Calculated properties

| crystal | symmetry | functional | density of states effective mass for electrons [m_0] | electron effective density of states (Nc) at 300 K [cm⁻³] | energy offset of the next same-spin conduction band [eV] | effective hole mass [m_0] | m*_DOS,h [m_0] | 300 K effective density of valence-band states N_V [cm⁻³] |
|---|---|---|---|---|---|---|---|---|
| O₄V₂Zn | P1 | r2SCAN+U | 7.8 | 5.5e+20 | 0.04 | 22 | 9.1 | 6.9e+20 |